{"formula": "3C-silicon carbide", "case": "substitutional lanthanum impurity at the carbon site", "xc": "DD-RSH-CAM", "remark": "this charge state isn't settled", "r_min(La–Si), charge state q = +2 [Å]": 2.54, "displacement of La from the lattice site in charge state +2 [Å]": 0.83, "r_min(La–C), charge state q = +1 [Å]": 2.54, "displacement of La from the lattice site in charge state +1 [Å]": 0.82, "r_min(La–C), charge state q = 0 [Å]": 2.53, "displacement of La from the lattice site in charge state 0 [Å]": 0.82}